Simulation summary

Task: estimate the r²SCAN result for BaB2C16 in C2/m, no. 12.
Answer: net magnetic moment 0.00 μB/atom

Q: What does PBEsol, quasi-harmonic to first order give for Co4Zn9 in I-43m?
A: The mean linear thermal expansion at 300 K by PBEsol is 14.7 10⁻⁶/K, the mean linear thermal expansion from 300 to 1000 K by PBEsol is 15.3 10⁻⁶/K, the mean Grüneisen parameter at 300 K by PBEsol is 1.70 and the thermal pressure coefficient at 300 K by PBEsol is 5.28 MPa/K.

Task: estimate the PBEsol result for the magnesium hafnium boride Mg2HfB6 in Cmmm, no. 65.
Answer: bulk modulus 187 GPa

Task: estimate the r2SCAN+rVV10 result for W7Se6S8 in P-62c, no. 190.
Answer: density 7.97 g/cm³, energy above competing phases 14 meV/atom and cohesive energy 5.52 eV/atom

Q: What does r²SCAN give for the (01-11) surface of MnFe6Ge2 in P-3m1?
A: The surface energy is 2.13 J/m2.

Q: What does G0W0 from r2SCAN give for the lutetium hafnium carbide LuHfC2 in R-3m, no. 166?
A: The lifetime of electrons at 2 eV by G0W0 is 9.1 fs, the inelastic mean free path of electrons at 2 eV by G0W0 is 8.7 nm, the inelastic mean free path of electrons at 5 eV by G0W0 is 2.5 nm, the lifetime of holes at 2 eV by G0W0 is 2.6 fs and the inelastic mean free path of holes at 2 eV by G0W0 is 0.7 nm.

Q: What does r²SCAN give for the lithium rhenium carbide LiReC in F-43m, no. 216?
A: The net magnetic moment is 0.00 μB/atom.

Q: What does PBEsol give for HfAu4 in I4/m?
A: The formation energy is -0.45 eV/atom.

Q: What does r2SCAN+rVV10 give for K3C4S in P-3m1?
A: The contrast of the reflectance between polarisations at 1064 nm is 60 points.

Q: What does r²SCAN give for Hf6CI12 in R-3, no. 148?
A: The volume is 34.3 Å³/atom.

Task: estimate the r²SCAN result for the (012) CsCuGeSe3 surface in Fddd, no. 70 (remark: perhaps lowered by a distortion).
Answer: surface energy 0.09 J/m2

Q: What does r²SCAN give for KTa(BO3)2 in R-3, no. 148?
A: The bulk modulus is 59 GPa.

Q: What does r²SCAN give for intermetallic Ni7Pt in Fm-3m, no. 225?
A: The net magnetic moment is 0.70 μB/atom.

Task: estimate the r²SCAN result for the (011) Ga2OF4 surface in P-1, no. 2.
Answer: ionization energy 9.61 eV

Task: estimate the r2SCAN, from the Fermi surface result for intermetallic Ag3Au3In in Ama2, no. 40.
Answer: mean plasma frequency 6.67 eV

Q: What does r²SCAN give for kagome FeSn?
A: The net magnetic moment is 1.20 μB/atom.